DFT results

r2SCAN+rVV10 gives one HCl molecule in low-density non-crystalline SiO2 (at one cell's lowest site, centred 3.27 Å from the nearest atom of the undisturbed glass, closest contact H to O 2.00 Å, at rest) (remark: the glass is a bond-switching model) a guest harm. vib. freq. (highest, glass fixed) of 2780 cm^-1, a 2nd highest harmonic frequency from the guest-only partial Hessian of 420 cm^-1, a 3rd highest harmonic eigenfrequency of the guest with the glass immobilised of 310 cm^-1, a harmonic wavenumber ν̃ of the 4th highest guest mode in a rigid glass matrix of 80 cm^-1, a harmonic wavenumber ν̃ of the 5th highest guest mode in a rigid glass matrix of 50 cm^-1 and a harmonic wavenumber ν̃ of the 6th highest guest mode in a rigid glass matrix of 30 cm^-1.